Calculated properties

compound	space group	system	theory	remark	specific surface energy [J/m^2]
Co1 Pd6 Sr2	Fm$\bar{3}$m	(331)-oriented surface	DFT (r2SCAN)	-	1.22
Ga2 Ge1 Mn1 Ru2	P4mm	(103)-oriented surface	DFT (r2SCAN)	-	1.27
NaPbSmO4	P4122	(001) surface	DFT (r2SCAN)	-	0.80
Ir1 O5 Sr2	Pnma	(102)-oriented surface	DFT (r2SCAN)	-	0.87
γ′-tetrairon nitride	-	(111)-oriented surface	DFT (r2SCAN)	-	2.11
As1 Ga1 Ge14	F$\bar{4}$3m	(110)-oriented surface	DFT (r2SCAN)	-	1.08
Bi1 Cu3 Fe4 O12	Im$\bar{3}$	(211)-oriented surface	r²SCAN+U	may be polar	1.31
wurtzite mercury selenide	-	(11$\bar{2}$0)-oriented surface	DFT (r2SCAN)	-	0.16
Li1 Mn1 P1	P$\bar{6}$2m	(20$\bar{2}$1)-oriented surface	DFT (r2SCAN)	-	0.76
Hf$_2$Si (dihafnium silicide)	Pnma	(100)-oriented surface	DFT (r2SCAN)	-	2.07
Cs3 In1 Mg1 Sn3	Pnma	(001)-oriented surface	DFT (r2SCAN)	-	0.23
Al1 C3 N1 Si3	P3m1	(10$\bar{1}$2)-oriented surface	DFT (r2SCAN)	may be polar	3.36
Cd4TlBiAs4	P2/m	(101) surface	r²SCAN+rVV10	-	0.53
Ge1 Pt5	C2/m	(011)-oriented surface	DFT (r2SCAN)	-	1.57
Ga6 Mn1 N6 V11	P31m	(0001)-oriented surface	DFT (r2SCAN)	-	2.24
Ti9In3O2	C2/m	(001) surface	DFT (r2SCAN)	-	1.52